Calculated properties

crystal & space group & system & functional & result \\
\hline
SnSi₄C₅ & P3m1 & neutral Cᵢ, 30-atom simulation cell & GGA-PBEsol & max. displacement of host atoms 0.615 Å \\
CdMg₃O₄ & C2/m & - & MACE-MPA-0 (machine-learned potential) & volume 11 A^3/atom \\